Task: estimate the r2SCAN+rVV10 result for BeN₂O₆ (I4̄2d).
Answer: shear modulus μ 4 GPa and elastic modulus (E) 10 GPa